orthorhombic Mo3Nb2Ta (space group Amm2), (010) surface, 8.0 Å thick by r²SCAN → surface energy 3.19 J/m²
hexagonal BaCeN2 (space group P63/mmc) by HISS → theoretical bandgap 1.82 eV
rhombohedral Eu2IP (space group R-3m), (11-20) surface, 8.5 Å thick by HSE (remark: doubtful: it includes the strain energy of another functional's geometry) → surface energy 0.66 J/m²
orthorhombic Cd3MgS2Se2 (space group Amm2), neutral vacancy on the S sublattice (V(S)) (next to 2 Cd and 2 Mg), 32-atom supercell, referenced to the pure elements by PET-OMAD-S (machine-learned potential) → formation enthalpy 3.19 eV